Computed values

GGA-PBEsol gives Zn_Ga (next to 2 As and 2 Sb) in Ga₃AsSb₂ (Cm, #8) (site fraction 1/15) a substitution energy of 0.35 eV.
PET-OMAD-S (machine-learned potential) predicts that Ga2Al3As4Sb (R3m) (remark: without LO-TO splitting) has a highest-frequency Γ mode without LO–TO splitting of 364 cm⁻¹.
GGA-PBEsol predicts that the (001) surface of HfMoSi (Pnma) (4.1 Å film) has a vacuum work function of 4.44 eV.
SevenNet-l3i5 (machine-learned potential) gives Co substituting for Fe in FeNi3B4 (Pm) (1 in 4) a substitution energy of -0.01 eV.
GGA-PBEsol gives Ge_P (site 3 of 7) in ordered Ga₀.₅Al₀.₅P₀.₈₇₅As₀.₁₂₅ (P3m1, #156) (14.3% Ge doping) a unit cell dimension a of 3.865 Å, a c-axis length of 25.89 Å, a mean dopant–neighbour distance over the 4 closest atoms of 2.485 Å and a volume change per atom of 1.625 %.
GGA-PBEsol predicts that the ordered W₀.₆Mo₀.₄ (010) surface (Fmmm, #69) (film thickness 9.0 Å) has a vacuum work function of 4.58 eV.
GGA-PBEsol gives a (110) film of Li (approximately 10 Å thick) a density of states N(E) averaged over approximately EF ± 0.2 eV of 0.514 states/eV per atom.
GGA-PBEsol gives Heusler Co₂MnSi a magnetic moment of 1.25 Bohr magnetons per atom. Experiment gives Co2MnSi (Fm-3m) a saturation moment per atom of 1.24 μB (bulk).